{"compound": "Al2CS", "space_group": "P3m1", "system": "(11-20) surface, 6.9 Å film", "method": "DFT-r2SCAN", "calculated smallest direct gap [eV]": 1.937}
{"compound": "ordered In0.4Ga0.6As", "space_group": "C2", "system": "(100) surface, 9.2 Å film", "lab value": "In0.4Ga0.6As (alloy, F-43m): band gap 0.9 eV (polycrystal, direct, n-type, extrapolated to 0 K, optical absorption)", "method": "DFT-PBEsol", "calculated smallest direct gap [eV]": 0.819}